DFT results

Compound & Case & Theory & Remark & Specific resistance of one spin channel alone (spin up) [fΩ m²] & Specific resistance of one spin channel alone (spin down) [fΩ m²] \\
\hline
Mn substituting for Al at the Σ5 (310)[001] symmetric tilt grain boundary in θ-CuAl2 & with 2.2 solute atoms per square nanometre & PBEsol + Landauer transport & the same calculation in r2SCAN missed its lab check on pure metals' clean boundaries; may include another fault beside the boundary; what a magnetic solute adds depends strongly on the functional; may not be converged & 1.17 & 1.43 \\
substitutional Ni on Al sites at the Σ3 (111)[1-10] STGB in CsCl-structured RuAl & with 3.24 solute atoms per square nanometre & LDA + Landauer transport & the same calculation in r2SCAN missed its lab check on pure metals' clean boundaries; may not be converged; its magnetic state is unsure & 3.72 & 3.72 \\